DFT results

When Si on N's site next to interstitial O in β-Si3N4 (P63/m) (charge -3, on the N site with 3 Si at 1.73 to 1.74 Å) is calculated with r2SCAN, the Bader charge of N (one atom 3.6 Å from the defect's centre) is -2.29 e and the Bader charge of Si (one atom 3.8 Å from the defect's centre) is 3.07 e.
We ran r2SCAN on r2SCAN+rVV10 geometries on a surface N atom (bonded to 5 Ti, and to Mo of the adsorbate; 0.1 Å below the adsorbate-free surface's top heavy atom) beside the adsorbed product of the step MoO2Cl* → MoO2* + Cl* (earlier: MoO2Cl2 dissociates at its bond to Cl) on bare, unpassivated (100) TiN (at a coverage of 0.86/nm²) (remark: the product may have lower forms) and found that its Bader charge of N (ground state) is -1.63 e and its Bader charge of N (with the core hole, counting its charge) is -1.40 e.
When V_N in sinoite (disilicon dinitride oxide) (charge +1, atom: N with 3 Si at 1.70 to 1.75 Å, 2.7 Å from the defect) is calculated with r2SCAN (remark: the vacancy's electrons may be shared out unevenly), the Bader charge of N (ground state) is -2.29 e and the change in the Bader charge of N (from the perfect crystal) is 0.02 e.
We ran r2SCAN on r2SCAN+rVV10 geometries on an N atom (in F2N; bonded to 2 F, and to Si of the surface) of reacted NF3 (split into F2N (on Si) and F (on Si)) on Si(111) surface with each outermost Si atom capped by one H atom (at a coverage of 0.87/nm²) (remark: other products may be lower; less sure, as electrons probably drifted into a level that the hole pulls down) and found that its Bader charge of N (with the core hole, counting its charge) is -0.10 e and its adsorbate's gain of Bader electrons with the core hole (which overstates the charge transfer) is 0.40.
When an N atom (bonded to 2 H and C, and to Cu of the surface) of intact adsorbed BuNH2 on bare Cu(111) (coverage 1.14 per nm²) is calculated with r2SCAN on r2SCAN+rVV10 geometries, the Bader charge of N (ground state) is -1.17 e, the Bader charge of N (with the core hole, counting its charge) is -1.25 e and the adsorbate's gain of Bader electrons with the core hole (which overstates the charge transfer) is 0.44.
We ran r2SCAN on r2SCAN+rVV10 geometries on an N atom (in C8H25HfN4; bonded to 2 C and Hf; one of 2 alike) of reacted Hf(NMe2)4 (turned into C8H25HfN4 (with H from the slab, on Hf and O)) on amorphous HfO2 with 6.7 OH per nm² (coverage 0.84 per nm²) (remark: one small patch, and a learned potential made the glass; other products may be lower) and found that its Bader charge of N (ground state) is -1.31 e, its Bader charge of N (with the core hole, counting its charge) is -1.20 e and its adsorbate's gain of Bader electrons with the core hole (which overstates the charge transfer) is 0.13.
When an N atom (bonded to 2 C and Hf, and to Ga of the surface) of intact adsorbed HfCp(NMe2)3 on InGaZnO4 (amorphous, bare surface) (at a coverage of 0.86/nm²) is calculated with r2SCAN on r2SCAN+rVV10 geometries (remark: one small patch, and a learned potential made the glass), the Bader charge of N (ground state) is -1.26 e, the Bader charge of N (with the core hole, counting its charge) is -1.20 e and the adsorbate's gain of Bader electrons with the core hole (which overstates the charge transfer) is 0.24.
We ran r2SCAN on brittle cleavage on a (0001) plane containing an interstitial nitrogen layer in ruthenium (Ru) (P63/mmc, #194) (3.95 N atoms/nm² (1 per 4 primitive surface cells), charge-neutral supercell, cleaved between atomic layers 2.13 Å apart, N on the relaxed cleavage surface) and found that its Bader charge of N is -0.90 e, its shortest N-Ru distance is 1.924 Å and its height of N above the outermost host atom is 1.02 Å.